First-principles data

1. FeB-type TiSi (space group Pnma): r2SCAN hardening of the highest Raman-active phonon for 1% linear compression 22.7 cm^-1